Formula & Symmetry & Case & Functional & Remark & Lowest optical-branch frequency at the BZ center (negative for an imaginary mode) [cm-1] \\
\hline
3R-niobium disulfide & - & +0.5% (0001) biaxial strain & optB88-vdW & - & 204.2 \\
chalcopyrite AGSe & - & uniaxial strain ∥ [110]: +0.8% & PBEsol & - & 24.58 \\
AuIn$_{2}$ & Fm$\bar{3}$m, cubic & - & LDA & - & 122.8 \\
rutile-type iridium oxide & - & uniaxial strain ∥ [100]: +1% & PBEsol & - & 178.1 \\
bismuth antimonate & I4$_{1}$/a, tetragonal & - & r2SCAN & - & 65.22 \\
ZnIn$_{2}$SnN$_{4}$ & I$\bar{4}$, tetragonal & +6.75% shear, axes [100] and [001] & PBEsol & doubtful: differences from other cells or methods may come from unequal k-meshes, smearings or other settings & 123.1 \\
Li$_{2}$TlGaTe$_{4}$ & I$\bar{4}$, tetragonal & uniaxial strain ∥ [001]: -1% & PBEsol & - & 34.66 \\
CoNi3S4 & P-43m & - & MACE-MPA-0 (machine-learned potential) & - & 84.08 \\
CuNb2S5O & P1 & +3% uniaxial strain along [010] & PET-OMAD-S (machine-learned potential) & - & 86.12 \\
ordered Hg$_{0.5}$Zn$_{0.5}$Se & P3m1, trigonal & - & r2SCAN & - & 16.85 \\
MgSbO2F & P21/m & +2% uniaxial strain along [001], other dimensions held & r2SCAN+rVV10 & - & 86.40 \\
V4Pd & Fmmm & - & r2SCAN & - & 21.12 \\